DFT results

Within DFT-HSE06, Hg2Zn6SeSTe6 [#8] is found to have a mean interatomic distance between mercury and its 4 nearest neighbouring atoms of 2.691 Å.

MgHg3O2S2 [#5] was studied in DFT-r2SCAN, where its mean interatomic distance between mercury and its 4 nearest neighbouring atoms equals 2.426 Å and its mean interatomic distance between magnesium and its 4 nearest neighbouring atoms equals 2.212 Å.